Simulation summary

a-InGaO (In:Ga = 1:5), O atom (bonded to 3 Ga; 2.77 Å from the defect) at interstitial H (charge +1; as a hydroxyl; nearest metals Ga at 2.3 Å, Ga at 2.5 Å, Ga at 2.5 Å, Ga at 2.7 Å and Ga at 3.2 Å) by DFT (r2SCAN) (remark: such values missed their lab check; a learned potential made the glass) -> NQCC C_Q for ¹⁷O 5.23 MHz, electric field gradient asymmetry parameter 0.67
α-cristobalite SiO2(101) surface with 4.9 single silanol groups per nm², N atom (in C6H16HfN2O; bonded to 2 C and Hf; N-C 1.45 Å, N-Hf 2.05 Å) of the adsorbed product of the step O-Hf(NEtMe)3* + O → O-HfO(NEtMe)2* + NEtMe (earlier: Hf(NEtMe)4 binds at O-H and loses NEtMe as HNEtMe), coverage 0.61 per nm² by r2SCAN ΔSCF on r2SCAN+rVV10 geometries (remark: its lab check passed, but had no case like this; the product may have lower forms) -> binding energy Eb of the nitrogen 1s level with respect to the vacuum level of the surface without adsorbates (calibrated to one measured line) 403.54 eV